amorphous InGaZnO4 of low density (5.24 g/cm³), O atom (bonded to 1 In and 2 Ga; 3.54 Å from the defect) at an O vacancy holding one H (charge +1; as H on metal; the missing O was bonded to 1 In and 2 Zn; nearest metals In at 1.9 Å, Zn at 2.2 Å, Zn at 2.3 Å, Zn at 3.3 Å and In at 4.1 Å) by r2SCAN meta-GGA (remark: such values missed their lab check; a learned potential made the glass; includes a lasting rearrangement of the glass) => ¹⁷O quadrupole coupling constant (C_Q) 6.07 MHz, EFG asymmetry parameter η 0.14
the reaction CoH(PF2)(PF3)* → CoH(PF2)* + PF3* on Al/Co-terminated CoAl(110) by rev-vdW-DF2 (remark: this method puts whole depositions too far uphill) => ΔE_rxn (species adsorbed separately) -0.02 eV
hydrogenated amorphous silicon carbide (SiC:H) with 42% H (modelled as Si40C44H60), reaction Si-Si + HCl → Si-Cl + H-Si of one molecule with one Si-Si bond, at one 2.4 Å bond picked for a low transition state, with the attacked Si bonded to 3 C and 1 Si, and the leaving Si to 3 C and 1 Si at angles of 96°, 101° and 118° to the bond by r²SCAN+rVV10 (remark: barely checked against measurements; the glass is a bond-switching model; probably about 0.2 eV too low, to judge by coupled cluster on molecules) => E(TS) − E(free molecule) − E(empty glass) 0.26 eV, activation barrier ΔE‡ referenced to the molecule's most stable precursor state at the bond 0.58 eV
180° domain wall on the (100) plane of Pca2_1 ZrO2, with the tetragonal pattern kept and the polar layers shifted by half a cell, strained across the polar axis by 0% along a and -3% along b by LDA on r²SCAN+rVV10 geometries (remark: not checked against measurements) => domain-wall energy 536.6 mJ/m²
dissociation of adsorbed CO2 into adsorbed CO and O on the Co/Si-terminated CoSi2(110) surface by harmonic transition-state theory on optB88-vdW//rev-vdW-DF2 (remark: the same calculation in rev-vdW-DF2 missed its lab check on barriers) => log10 of the forward rate constant in s⁻¹ at 200 °C 10.9, log10 of the forward rate constant in s⁻¹ at 300 °C 11.4, log10 of the forward rate constant in s⁻¹ at 400 °C 11.8, 300 °C reverse rate constant per site at unit coverages, log10(k/s⁻¹) -5.2, log₁₀ of the surface reaction probability per collision from the gas phase at 300 °C -0.3
SiO2 glass with six Si atoms per OH group (represented by Si36O75H6), one CH4 molecule by r²SCAN+rVV10 (remark: not checked against measurements; the glass is a bond-switching model) => binding energy at the deepest site in the host (free gas as zero, negative if bound, median across 5 cells) -0.31 eV, ZPE-corrected solution energy at the most stable site (relative to the free gas, negative if bound, median of 5 cells) -0.27 eV
bare Ru(0001) versus methylated amorphous SiO2 (a model of SiOCH), with 2.8 Si-CH3 and 1.4 OH per nm², initial uptake of tricarbonyl(trimethylenemethane)ruthenium after the inhibitor benzenethiol (100 Pa; a layer with a one-molecule gap in each cell wherever it stays), precursor at 10 Pa by transition-state theory on r²SCAN+rVV10 (no better than guessing on published processes) (remark: this method missed its lab check on sticking probabilities; first steps on ideal surfaces, not a film's selectivity; one patch of a glass that a learned potential made; the slab may have a lower form; this approach missed its lab check on selectivity; uptake on Ru(0001) may be too high; uptake on SiOCH may be too low) => base-10 logarithm of the uptake rate on Ru(0001) relative to SiOCH at 150 °C 11.0
dried a-SiO2 with strained, exposed Si atoms and 1.4 free OH groups per nm², O atom (bonded to C and Hf, and to Si of the surface) of intact adsorbed Hf(MeCp)2Me(OMe), coverage 0.69 per nm² by r²SCAN ΔSCF on r²SCAN+rVV10 geometries (remark: its lab check passed, but had no case like this; one small patch, and a learned potential made the glass; the surface is metastable, as it has a lower form) => O 1s core-level binding energy (CLBE, from the surface's pre-adsorption vacuum level, aligned to one measured peak) 538.37 eV, O 1s chemical shift referenced to the substrate's own O 1s line 0.20 eV, O 1s core-level shift excluding final-state screening, relative to the same line of the substrate 0.65 eV, screening component of the substrate-referenced oxygen 1s binding-energy shift -0.45 eV
amorphous In-Ga-Zn-O (In:Ga:Zn = 2:1:1), Zn atom (bonded to 3 O and 1 H; to 4 O without the defect; 1.81 Å from the defect) at an O vacancy holding one H (charge +1; as H on metal; the missing O was bonded to 2 In and 2 Zn; nearest metals Zn at 1.8 Å, Zn at 2.0 Å, In at 2.3 Å, In at 2.6 Å and Ga at 3.4 Å) by HSE06 on r²SCAN geometries (remark: such values missed their lab check; a learned potential made the glass) => ⁶⁷Zn quadrupole coupling constant (C_Q) -15.6 MHz
B-doped wurtzite GaN with B on 4.17% of cation sites, stress-free, one quasi-random Ga46B2N48 cell by DFT (PBEsol) (remark: not checked against measurements) => static dielectric constant perpendicular to c at fixed strain 10.20, ε33^S (static) 11.25
gas-phase reaction Al(CH2CHCH2)(CH3)2 → Al(CH3)2 + CH2CHCH2 by rev-vdW-DF2//PBE0-D3(BJ) (remark: not checked against measurements) => reaction enthalpy at 298 K 267.9 kJ mol⁻¹
AlBr2(a) → AlBr(a) + Br(a) on the Al-terminated (110) face of Al3Ti by rev-vdW-DF2 (remark: this method missed its lab check) => forward activation barrier from the adsorbed reactant 0.33 eV
Si (elemental silicon) (space group Fd-3m), ordered alloy formed by replacing 1 out of every 8 Si atoms with Ge, neutral Si7Ge cell of symmetry P-43m, in tension along [111], other stresses relaxed by r2SCAN meta-GGA => transverse strain perpendicular to the loading direction and to [1-10] at 15% tensile strain -1.4 %, transverse strain perpendicular to the loading direction and to [1-10] at 17.5% tensile strain -1.5 %, transverse strain perpendicular to the loading direction and to [1-10] at 18.8% tensile strain -1.6 %, transverse strain perpendicular to the loading direction and to [1-10] at 20% tensile strain -1.7 %, transverse strain perpendicular to the loading direction and to [1-10] at 21.2% tensile strain -1.6 %, transverse strain perpendicular to the loading direction and to [1-10] at 22.5% tensile strain -1.7 %
amorphous Ga-Zn-O with Ga:Zn = 1:2, O atom (bonded to 4 Zn at 1.93 to 1.98 Å), defect-free, quenched sample 1 by HSE06 on r²SCAN geometries (remark: such values missed their lab check; a learned potential made the glass) => ¹⁷O quadrupole coupling constant (C_Q) 3.13 MHz
reaction Sc(CH3CH(CH2)CH3)Br2* → Sc(CH3C(CH2)CH3)Br2* + H* on Al/Sc-terminated Al3Sc(111) by harmonic transition-state theory on RPBE//rev-vdW-DF2 (remark: the barrier may be too low, as DFT didn't follow the whole path) => log10 of the forward rate constant in s⁻¹ at 200 °C 6.8, log10 of the forward rate constant in s⁻¹ at 300 °C 7.9, log10 of the forward rate constant in s⁻¹ at 400 °C 8.7, 300 °C reverse rate constant per site at unit coverages, log10(k/s⁻¹) 5.9
Mo((CH3)3CN)2 adsorbed on Si-terminated hexagonal MoSi2(10-11) by rev-vdW-DF2 => longest molybdenum-nitrogen bond length in the adsorbate 2.15 Å, longest carbon-nitrogen bond length in the adsorbate 1.53 Å
gaseous FeBr2(CO), name: dibromo(carbonyl)iron by ωB97M-V without VV10//ωB97X-D3(BJ) => dipole moment 3.04 D
the gas-phase reaction BeEt2 → BeHEt + C2H4 by ωB97M-V//PBE0-D3(BJ) (remark: not checked against measurements) => ΔH‡ (298 K), one step 134.0 kJ mol⁻¹, single-step Gibbs free energy barrier at 298 K and 1 bar 139 kJ mol⁻¹, single-step Gibbs free energy barrier at 500 K and 1 bar 142 kJ mol⁻¹, single-step Gibbs free energy barrier at 700 K and 1 bar 145 kJ mol⁻¹
clean TiO2-terminated (001) surface of tetragonal SrTiO3, etch step *Ti + *OH + HCl(g) → *Ti-Cl + H2O(g) (HCl turning OH into H2O, with its Cl going to Ti; once the site has reacted with 1 HCl), 1.21 nm² cell by transition-state theory on rev-vdW-DF2//r²SCAN+rVV10 (remark: not checked against measurements; a barrierless path may exist; the barrier may be largely the molecule's release from another site; the products lie above the transition state) => lg(k/s⁻¹) at 25 °C, reactant already adsorbed 6.0, lg(k/s⁻¹) at 250 °C, reactant already adsorbed 9.1, lg(k/s⁻¹) at 600 °C, reactant already adsorbed 10.7
fourth transition state in the aqueous cleavage of the Si-O bond of Si(OH)F2-OSiH3 (a cluster model of SiO2) by NH2OH (by its O), 3 further explicit waters, etchant at 1 mol/L, associative path; at this point: Si-O breaks by ωB97M-V/SMD//B3LYP-D4 => Si-O Wiberg bond order (bond to the leaving group) 0.19, IAO-derived charge of the silicon center 1.92 e, charge of the departing O atom in the intrinsic atomic orbital basis -0.86 e
isolated neutral Br–Pd diatomic system, lowest electronic state found, spin-unrestricted by scalar-relativistic r²SCAN => difference between the numbers of majority- and minority-spin electrons at 1.4 Å 1, difference between the numbers of majority- and minority-spin electrons at 1.5 Å 1, difference between the numbers of majority- and minority-spin electrons at 1.6 Å 1, difference between the numbers of majority- and minority-spin electrons at 1.8 Å 1, difference between the numbers of majority- and minority-spin electrons at 2 Å 1, difference between the numbers of majority- and minority-spin electrons at 2.2 Å 1
bare (111)-oriented iridium surface, C atom (bonded to H and 2 C, and to Ir of the surface; one of 6 alike) of intact adsorbed benzene, coverage 0.98 per nm² by r²SCAN ΔSCF on r²SCAN+rVV10 geometries (remark: its lab check passed, but had no case like this) => C 1s core-level binding energy (CLBE, Fermi-level reference, aligned to one measured peak) 284.25 eV
aqueous conversion of [Co(H2PO4)(H2O)5]²⁺ (octahedral, singlet, ligand bound by 1 phosphoryl O, protonated at phosphoryl O ×2) to [Co(H3PO4)(OH)(H2O)4]²⁺ (octahedral, quintet, ligand bound by 1 phosphoryl O, protonated at phosphoryl O ×3), balanced by liquid water; ligand, in any protonation state: phosphate by r²SCAN-D4/SMD//B3LYP-D4 with no outer waters (remark: not checked against measurements) => ΔG° at 25 °C 31.6 kJ mol⁻¹
isolated neutral F–Mg diatomic system, lowest electronic state found, relative to the separate atoms by scalar-relativistic Hartree-Fock (remark: not checked against measurements; the basis may hold a barely bound electron too tightly) => interaction energy ΔE_int at 0.125 Å 5770.6 eV
dissociative electron attachment to gas-phase HfH3 yielding HfH2⁻ + H by CCSD(T)//ωB97X-D3(BJ) (remark: not checked against measurements) => thermochemical threshold Eth(0 K) 2.45 eV
wurtzite aluminium nitride, phosphorus substituting for aluminum, charge +1, spin 1/2, about Cs symmetry, nucleus: N with 1 P at 1.75 Å and 3 Al at 1.93 to 1.96 Å, 1.75 Å from the atom with the most spin by r²SCAN on HSE06 geometries (remark: this charge is never the stable one) => ¹⁴N nuclear quadrupole coupling constant 2.33 MHz, net unpaired spin inside the atomic Voronoi polyhedron 0.088 electrons
H-segregated Cu(111)/3C-SiC(-1-1-1) coincidence interface, C-terminated, one solute atom per 0.72 nm², matched at 13:9 surface cells, rotated by 13.9°, SiC strained by -1.4% and -1.4% by DFT (PBEsol) (remark: the same calculation in r2SCAN missed its lab check; an idealized interface, with no sites tried inside the SiC) => Rice-Wang change in work of separation per solute atom, solute on the Cu fracture surface (negative if embrittling) -0.47 eV
dissociative ionization of gas-phase CHBr2 by electron impact to give CHBr⁺ + Br + 2e⁻ by B2GP-PLYP-D3(BJ)//ωB97X-D3(BJ) (remark: not checked against measurements) => thermochemical threshold Eth(0 K) 11.88 eV
amorphous In-Ga-Zn-O (In:Ga:Zn = 10:1:1), O atom (bonded to 4 In; 3.06 Å from the defect) at an O vacancy holding one H (charge +1; as H on metal; the missing O was bonded to 3 In; nearest metals In at 2.0 Å, In at 2.3 Å, In at 2.4 Å, In at 3.1 Å and In at 3.6 Å) by HSE06 on r²SCAN geometries (remark: such values missed their lab check; a learned potential made the glass; the sign means little, as η is near 1) => ¹⁷O quadrupole coupling constant (C_Q) -2.77 MHz
free-standing (111) slab of cubic (Fm-3m) HfO2 with 5 cation layers, at -3% biaxial strain, bare, held to its symmetry by LDA on r²SCAN+rVV10 geometries (remark: not checked against measurements) => bulk energy difference ΔE (equally strained parent crystal minus unstrained monoclinic P21/c) 199.0 meV per cation
a single Ru adatom on Cu(111) with Si in a quarter of its top layer by transition-state theory on PBEsol with r²SCAN+rVV10's prefactor (remark: not checked against measurements; functionals disagree on its spin; the added element's arrangement is assumed) => jump rate per path along the easiest diffusion direction at 25 °C 2.4e-12 s⁻¹, jump rate per path along the easiest diffusion direction at 100 °C 1.8e-07 s⁻¹, jump rate per path along the easiest diffusion direction at 250 °C 0.066 s⁻¹, jump rate per path along the easiest diffusion direction at 400 °C 79 s⁻¹
O vacancy near the interface of Al2O3 on cation-terminated In0.5Ga0.5As(001), 0.1 Å into the In0.5Ga0.5As from interface 1, the upper cation-terminated (001) face of In0.5Ga0.5As against Al2O3, total charge 0, reaction: the O vacancy + H2 → 2 H on its cations by r²SCAN+rVV10 (remark: one path at one site in one model; an end point may not be fully relaxed; the path dips below its end; not checked against measurements) => ΔEFS vs. neutral site + H2(g) 1.07 eV